HSE06+D3(BJ) run on Cu2YP2Te2O4 (I4/mmm) (remark: doubtful: it includes the strain energy of another functional's geometry) finished: formation energy = -1.2 eV per atom
SevenNet-0 (machine-learned potential) run on fergusonite lutetium niobate finished: formation energy = -3.2 eV per atom
vdW-DF-cx run on NbTa3O5 (Cm) (remark: doubtful: it includes the strain energy of another functional's geometry) finished: formation energy = -2.2 eV per atom
r2SCAN run on MgHfCo2 (Fm-3m) finished: formation energy = -0.1 eV per atom